First-principles data

HSE06 hybrid DFT run on cubic Ti₃Ir (Fm3̄m) (remark: without LO-TO splitting) finished: highest phonon wavenumber at q = 0 (without LO–TO splitting) = 217 1/cm
rev-vdW-DF2 run on monoclinic ordered In₀.₅Ga₀.₅Al₂PBi₂ (Cm) (remark: without LO-TO splitting) finished: highest phonon wavenumber at q = 0 (without LO–TO splitting) = 408 1/cm
MACE-MPA-0 (machine-learned potential) run on hexagonal BeZn₂STe₂ (P6₃mc) (remark: without LO-TO splitting) finished: highest phonon wavenumber at q = 0 (without LO–TO splitting) = 472 1/cm
HSE06 hybrid DFT run on tetragonal LaNiRuSi₂ (I4̄m2), on the lattice of LaNiRuGe2 (remark: without LO-TO splitting) finished: highest phonon wavenumber at q = 0 (without LO–TO splitting) = 361 1/cm
EAM (force field) run on cubic MgZrPtAg (F4̄3m) (remark: without LO-TO splitting) finished: highest phonon wavenumber at q = 0 (without LO–TO splitting) = 299 1/cm
r2SCAN meta-GGA run on NiSnF6 (R-3), at 5 GPa (remark: without LO-TO splitting) finished: highest phonon wavenumber at q = 0 (without LO–TO splitting) = 621 1/cm
DFT (PBEsol) run on rhombohedral Lu₂IrNi₃ (R3̄m) (remark: without LO-TO splitting) finished: highest phonon wavenumber at q = 0 (without LO–TO splitting) = 294 1/cm
DFT (PBEsol) run on monoclinic In₃Ga₃Sb₂P₄ (Cm), +1.6% biaxial strain in the (001) plane (remark: without LO-TO splitting) finished: highest phonon wavenumber at q = 0 (without LO–TO splitting) = 335 1/cm
r2SCAN meta-GGA run on cubic MgZrIrIn (F4̄3m), +3% biaxial strain in the (001) plane, other dimensions held (remark: without LO-TO splitting) finished: highest phonon wavenumber at q = 0 (without LO–TO splitting) = 271 1/cm
SevenNet-0 (machine-learned potential) run on cubic YAu₅ (F4̄3m) (remark: without LO-TO splitting) finished: highest phonon wavenumber at q = 0 (without LO–TO splitting) = 209 1/cm
PET-OMAD-S (machine-learned potential) run on orthorhombic scandium digermanide (Cmcm) (remark: without LO-TO splitting) finished: highest phonon wavenumber at q = 0 (without LO–TO splitting) = 271 1/cm
DFT (PBEsol) run on tetragonal potassium selenate (I4/mmm) (remark: without LO-TO splitting) finished: highest phonon wavenumber at q = 0 (without LO–TO splitting) = 699 1/cm